Calculated properties

Formula & System & Theory & Remark & Result \\
\hline
amorphous SiO2 with 4.1 OH per nm² & N atom (in C4H12N2Sn; bonded to 2 C and Sn) of the adsorbed product of the step O-H* + O-Sn(NMe2)3* → (O)2Sn(NMe2)2* + HNMe2 (earlier: Sn(NMe2)4 binds at O-H and loses NMe2 as HNMe2), coverage 0.69 per nm² & r2SCAN ΔSCF on r2SCAN+rVV10 geometries & its lab check passed, but had no case like this; one small patch, and a learned potential made the glass; the surface is metastable, as it has a lower form; the product may have lower forms & N 1s core-level binding energy (CLBE, from the surface's pre-adsorption vacuum level, aligned to one measured peak) 404.31 eV \\
(0001) surface of β-Si$_3$N$_4$ with NH$_2$ and NH coverages of 6.0 and 6.0 nm⁻² & surface N atom (bonded to H and Si, and to Ru of the adsorbate; accepting an H bond from N; level with the adsorbate-free surface's top heavy atom) beside the adsorbed product of the step N-H* + Ru(EtCp)2 → N-Ru(EtCp)* + EtCpH, coverage 0.67 per nm² & HSE06 ΔSCF on r2SCAN+rVV10 geometries & its lab check passed, but had no case like this; the product may have lower forms & N 1s core-level binding energy (CLBE, from the surface's pre-adsorption vacuum level, aligned to one measured peak) 400.57 eV; nitrogen 1s core-electron binding energy shift (ΔCEBE) from the same level in the substrate 0.13 eV \\